Computed values

rev-vdW-DF2//r²SCAN+rVV10 gives the reaction Ru(tmm)(CO)3 → Ru(CO)3* + tmm* (Ru(tmm)(CO)3 = tricarbonyl(trimethylenemethane)ruthenium) at a full inhibitor layer of p-toluidine (bound by toluidine → C7H8N* + ½ H2; 4.0 per nm²), less one molecule per cell, on Cu(111) (clean surface) (1.48 nm² cell) (remark: not checked against measurements; from a constrained structure, not a true saddle; the inhibitors move aside, over an unknown barrier; the top may be a constrained point on the way into the layer) a TS energy relative to separated reactants of 0.52 eV, an activation barrier from the adsorbed state of 1.06 eV and a ΔE_TS = E_TS(with inhibitor) − E_TS(without inhibitor), best site on each surface of 0.52 eV.